DFT results

crystal	case	theory	remark	result
am-InGaZnO4 with a surface OH concentration of 6.9 per nm²	surface Zn atom (bonded to 3 O, and to O of the adsorbate; 1.0 Å below the adsorbate-free surface's top heavy atom) beside the adsorbed product of the step O-Mg(C5H5)* + H2O → O-Mg(OH)* + CpH (earlier: MgCp2 binds at O-H and loses Cp as CpH), coverage 0.86 per nm²	PBEsol ΔSCF on r2SCAN+rVV10 geometries	its lab check passed, but had no case like this; one small patch, and a learned potential made the glass; the surface is metastable, as it has a lower form; its calibration, in a metal, may not carry over; the product may have lower forms	Zn 2p3/2 binding energy (referenced to the vacuum level of the adsorbate-free surface, calibrated to one measured line) 1025.68 eV
amorphous SiO2 film surface with an areal OH density of 4.1/nm²	reaction O-H* + Hf(NEtMe)4 → O-Hf(NEtMe)3* + HNEtMe (Hf(NEtMe)4 = tetrakis(ethylmethylamido)hafnium) at a full inhibitor layer of (dimethylamino)trimethylsilane (bound by SiMe3(NMe2) + H* → SiC3H9* + C2H7N; 2.8 per nm²), less one molecule per cell,, 1.45 nm² cell, gas at 10 Pa	transition-state theory on rev-vdW-DF2//r2SCAN+rVV10	not checked against measurements; from a constrained structure, not a true saddle; one patch of a glass that a learned potential made; the slab has a lower form; with estimated vibrations	Arrhenius activation energy referenced to the adsorbed state at 250 °C 0.50 eV; common logarithm of the forward reaction rate coefficient (per second, from the adsorbed state) at 250 °C 3.9; base-10 logarithm of the reverse rate coefficient in s⁻¹ at 250 °C -0.1; log10 of the fraction of impinging molecules that react at 250 °C -10.4
gas-phase reaction GeMe3(OiPr) → GeMe3 + OiPr	-	a collision-limit estimate on ωB97M(2)//PBE0-D3(BJ)	not checked against measurements	log10 of the upper limit to the high-pressure-limit rate constant (s⁻¹) at 200 °C -25.3; log10 of the upper limit to the high-pressure-limit rate constant (s⁻¹) at 300 °C -17.5; log10 of the upper limit to the high-pressure-limit rate constant (s⁻¹) at 400 °C -12.0
wz-AlN with a cation-site Nd concentration of 33.3%	stress-free, one quasi-random Al32Nd16N48 cell, single domain	DFT-r2SCAN	not checked against measurements	piezoelectric constant e33 1.40 C m⁻²; piezoelectric constant e31 -0.77 C m⁻²; piezoelectric constant e15 -0.58 C m⁻²; thin-film piezoelectric stress constant e31,f (clamped) -1.40 C m⁻²
V + Sr system (two neutral atoms in free space)	lowest electronic state found, relative to the separate atoms	scalar-relativistic MP2	not checked against measurements; less sure, as one determinant describes the pair poorly	interaction potential at an internuclear distance of 1.3 Å 33.46 eV; interaction potential at an internuclear distance of 1.8 Å 4.404 eV; interaction potential at an internuclear distance of 2 Å 2.093 eV; interaction potential at an internuclear distance of 2.2 Å 1.328 eV; interaction potential at an internuclear distance of 2.6 Å 1.097 eV
β-ZrF4(100)	ligand transfer F* + Hacac → acac* + HF, which hands acac to a top Zr atom (originally bonded to 6 F), 1.54 nm² cell	rev-vdW-DF2//r2SCAN+rVV10	r2SCAN+rVV10 missed its lab check on barriers	reaction barrier with respect to the adsorbed reactant 0.61 eV; relative energy of the transition state, with the separated reactants as zero -0.95 eV; barrier for the reverse step, starting from the adsorbed products 0.19 eV; overall barrier including desorption (largest rise from any state to a later one) 0.78 eV
amorphous MoO3 with an OH density of 4.1 nm⁻², as a model of native Mo oxide	inhibitor layer of ethanol (bound by EtOH + OH* → C2H5O* + H2O), 1.46 nm² cell	rev-vdW-DF2//r2SCAN+rVV10	r2SCAN+rVV10 missed its lab check on layers' densities and losses; one patch of a glass that a learned potential made	θ_sat, until sites run out or further molecules gain over 0.6 eV less than the first 3.4 molecules per nm²
the gas-phase ion-pair formation e⁻ + Cu(PMe3) → Cu⁻ + PMe3⁺ + e⁻	-	PBE0-D3(BJ)//ωB97X-D3(BJ)	not checked against measurements	minimum energy thermochemically required for the reaction at 0 K 7.36 eV